DFT results

| crystal | symmetry | case | functional | remark | highest zone-center phonon frequency [cm-1] |
|---|---|---|---|---|---|
| Ca3Sc2O6 | I4/mmm | in the unit cell of Ca3Al2O6 | r2SCAN meta-GGA | without LO-TO splitting | 842 |
| MgHg2Zn3Te6 | P3m1 | - | DFT (PBEsol) | without LO-TO splitting | 273 |
| HfSeTe | F-43m | - | DFT (PBEsol) | without LO-TO splitting | 199 |
| NaKInGaF6 | F-43m | +3% shear strain between [001] and [110] | PET-OMat-S+D3(BJ) (machine-learned potential) | without LO-TO splitting | 512 |
| ordered Ge0.2Sn0.8S | R-3m | - | r2SCAN meta-GGA | without LO-TO splitting | 233 |
| TiP2O6F2 | P-3m1 | (0001) plane strained biaxially by +0.75% | rVV10 | without LO-TO splitting | 1096 |
| SnCdTe2 | P3m1 | (0001) plane strained biaxially by -1.5% | rVV10 | without LO-TO splitting | 163 |
| antiperovskite Cu3ZnN | - | - | SevenNet-0 (machine-learned potential) | without LO-TO splitting | 424 |